First-principles data

| formula | space group | case | method | remark | result |
|---|---|---|---|---|---|
| amorphous In-Ga-Zn oxide (In:Ga:Zn = 1:3:6) | - | Zn atom (bonded to 4 O; 2.85 Å from the defect) at interstitial H (charge +1; as a hydroxyl; nearest metals Zn at 2.4 Å, Zn at 2.4 Å, Zn at 2.6 Å, Ga at 2.8 Å and Zn at 2.8 Å) | r2SCAN | not checked against measurements; a learned potential made the glass; includes a lasting rearrangement of the glass; without the cell's charged background, about 0.2 eV higher per unit of positive charge; with the core hole its sign may differ | initial-state contribution to the Zn 1s binding energy shift from the average over Zn atoms in the defect-free film 0.05 eV; Zn 1s BE shift (initial state only, same atom, defective minus pristine) 0.35 eV |
| the reaction Rh(acac)3* → Rh(acac)2* + acac* on Rh(100) | - | acac: acetylacetonate | RPBE//rev-vdW-DF2 | DFT didn't follow the whole path; the reactant is unbound in this method, so this means little | reaction barrier measured from the adsorbed reactant 0.81 eV |
| HfO2/SiO2 on Si(110) | - | Hf atom (bonded to 6 O at 1.97 to 2.34 Å and 1 H at 2.03 Å; bonded to the added H; 1.2 Å into the amorphous HfO2 from the SiO2/HfO2 interface nearest the channel's lower face) at interstitial H (charge -1; 0.6 Å into the amorphous SiO2 from the SiO2/HfO2 interface nearest the channel's lower face) in a stack | HSE06 ΔSCF | atoms' shifts narrowly missed their lab check; one small model of the interface; without the defect, a final state kept from drawing electrons into an empty level; a final state kept from drawing electrons into an empty level; the frozen core made Hf's shifts 21% too large in test molecules | Hf 4f core-level shift (CLS) referenced to the same atom in the defect-free cell -0.66 eV |
| Ni1 Si2 | Fm-3m, cubic | C diffusing interstitially, CH4 and H2 partial pressures of 1 bar each, dilute-solution approximation, compound formation neglected | RPBE + harmonic transition-state theory on rescaled r²SCAN geometries and vibrations | not checked against measurements | common logarithm of the permeability coefficient in atoms per metre per second at 100 °C -35.1; common logarithm of the permeability coefficient in atoms per metre per second at 400 °C -6.9; common logarithm of the permeability coefficient in atoms per metre per second at 800 °C 6.4 |
| CH3I* → CH3* + I* on Si-terminated HfSi(210) (b < c < a) | - | - | r²SCAN+rVV10//rev-vdW-DF2 | the same calculation in rev-vdW-DF2 missed its lab check | reaction barrier measured from the adsorbed reactant 0.70 eV; apparent activation energy relative to the gas-phase reactant -0.35 eV |
| amorphous SiO2 with 4.1×10¹⁴ F atoms/cm² | - | ligand transfer F* + GaCl3 → Cl* + GaFCl2, which hands Cl to a top Si atom (originally bonded to 3 O and 1 F), cell area 1.45 nm² | rev-vdW-DF2//r²SCAN+rVV10 | not checked against measurements; one patch of a glass that a learned potential made; the surface is metastable, as it has a lower form | adsorption energy of the unreacted molecule (negative = exothermic) -0.53 eV; reaction energy at infinite separation of both reactants and products 0.86 eV; final-state energy before desorption, relative to the separated reactants 0.18 eV; energy to desorb the gaseous product 0.69 eV |
| O1 Zn1 | - | vanadium replacing Zn, charge +1, spin 1, about C3v symmetry, nucleus: Zn with 4 O at 1.96 to 2.02 Å, 3.26 Å from the atom with the most spin, mean of 3 alike | HSE06 | - | C_Q(⁶⁷Zn) 9.56 MHz; η_Q 0.09; site spin magnetisation (Voronoi-cell integration) 0.002 electrons; s-orbital spin population in the atom's PAW sphere 0.001 electrons; p contribution to the site's PAW-sphere spin magnetisation 0.001 electrons; d-projected spin magnetization within the atom's PAW sphere 0.001 electrons |
| Ga1 In1 O4 Zn1 | R3m, rhombohedral | Ag replacing Zn (Ag_Zn), modeled as ordered, q = +1 defects at 1E20/cm³, no phonon scattering by electrons or holes | HSE06 (partly with r²SCAN force constants) + T-matrix and Boltzmann transport | the same calculation in r2SCAN missed its lab check on dopants that give free carriers; the defect's scattering is probably a little low; the real, disordered material conducts heat much less well | mean phonon-defect scattering rate τ⁻¹ at 0.5 THz from the force-constant perturbation V_K alone 0.045 ns⁻¹; mean phonon-defect scattering rate τ⁻¹ at 1 THz from the force-constant perturbation V_K alone 0.80 ns⁻¹; mean phonon-defect scattering rate τ⁻¹ at 1.5 THz from the force-constant perturbation V_K alone 5.7 ns⁻¹; mean phonon-defect scattering rate τ⁻¹ at 2 THz from the force-constant perturbation V_K alone 39 ns⁻¹; mean phonon-defect scattering rate τ⁻¹ at 3 THz from the force-constant perturbation V_K alone 66 ns⁻¹; mean phonon-defect scattering rate τ⁻¹ at 4 THz from the force-constant perturbation V_K alone 56 ns⁻¹ |
| amorphous In-Ga-Zn-O (In:Ga:Zn = 10:1:1) | - | O atom (bonded to 3 In and 1 Ga; 3.99 Å from the defect) at an O vacancy with one H 2.1 Å away (charge -1; as H on metal; the missing O was bonded to 3 In and 1 Zn; the metals nearest to the vacant site are In at 1.6 Å, In at 1.8 Å, Zn at 2.4 Å, In at 2.8 Å and In at 3.5 Å) | r2SCAN | not checked against measurements; a learned potential made the glass; it may ionize in a larger cell; metals trap two of the electrons, and in HSE06 such forms are almost never as stable as charge +1; without the cell's charged background, about 0.2 eV higher per unit of positive charge; with the core hole its sign may differ | initial-state contribution to the O 1s binding energy shift from the average over O atoms in the defect-free film 0.21 eV; O 1s BE shift (initial state only, same atom, defective minus pristine) 0.04 eV |
| zinc-blende GaAs | F-43m | Se on As's site next to a vacancy of Ga, charge -1, spin 1/2, about Cs symmetry, nucleus: As with 4 Ga at 2.45 to 2.47 Å, 4.15 Å from the atom with the most spin, mean of 2 alike | HSE06 | probably depends on the cell's size; rough, as it's sensitive to the k-mesh | C_Q(⁷⁵As) -5.82 MHz; η_Q 0.85 |
| a Si vacancy near the interface of SiO2 on Si0.75Ge0.25(110) strained to Si | - | 4.7 Å into the Si0.75Ge0.25 from interface 1, at a site bonded to 1 Ge + 3 Si, Fermi level at the VBM of Si0.75Ge0.25, against Si | HSE06 | one site in one model; not checked against measurements | defect formation energy E_f for q = 0 3.45 eV; defect formation energy E_f for q = -1 4.09 eV; defect formation energy E_f for q = -2 4.94 eV |
| gaseous SnH2(NMe2)2 | - | name: bis(dimethylamido)dihydridotin | CCSD(T)//ωB97X-D3(BJ) | not checked against measurements; the ion is at best metastable | adiabatic electron affinity (AEA) -0.02 eV; anion VDE 1.23 eV |